DFT results

| Formula | Symmetry | System | Functional | Remark | Surface energy [J m⁻²] |
|---|---|---|---|---|---|
| ordered InP₀.₅As₀.₅ | No. 122 | (110) facet, film thickness 4.3 Å | PBE | - | 0.40 |
| ordered Mg₂Si₀.₅Ge₀.₅ | No. 123 | (101) facet, film thickness 7.2 Å | PBE | - | 0.58 |
| B2 PdCu | - | (110) facet, film thickness 6.4 Å | LDA | - | 2.16 |
| Au₂CuSn₃ | No. 164 | (101̄0) facet, film thickness 11.1 Å | PBE | doubtful: it includes the strain energy of another functional's geometry | 0.66 |
| RuNiAl₂ | No. 123 | (110) facet, film thickness 8.4 Å | PBEsol | - | 2.20 |
| MgAl₄ | No. 2 | (010) facet, film thickness 18.8 Å | EAM (force field) | doubtful | 1.00 |
| ordered Mg₀.₂₅Cd₀.₇₅S₀.₅Te₀.₅ | No. 160 | (112̄0) facet, film thickness 10.8 Å | PBEsol | - | 0.28 |
| Cu₃Al₂ | No. 12 | (001) facet, film thickness 4.2 Å | EAM (force field) | - | 1.54 |
| MgCdZnO₃ | No. 156 | (112̄0) facet, film thickness 6.3 Å | PBE | - | 1.16 |
| SrAg₂ | No. 74 | (110) facet, film thickness 10.3 Å | PET-OMAD-S (machine-learned potential) | - | 0.80 |
| rutile VO₂ | - | (100) facet, film thickness 6.8 Å | PBEsol | - | 0.78 |
| WGeSi | I4mm | (100) surface, 8.1 Å film | PET-OMat-S (machine-learned potential) | - | 2.16 |
| Ti2Ga | P63/mmc | (10-10) surface, 15.5 Å film | LDA | doubtful: it includes the strain energy of another functional's geometry | 2.49 |
| CsCl-type LuAu | - | (110) facet, film thickness 10.0 Å | WC | doubtful: it includes the strain energy of another functional's geometry | 1.21 |
| ordered Mg₀.₅Zn₀.₅O | No. 31 | (100) facet, film thickness 9.8 Å | rigid-ion Morse (force field) | - | 1.27 |
| AuCuSn2 | P-6m2 | (11-20) surface, 10.6 Å film | PBEsol | - | 0.85 |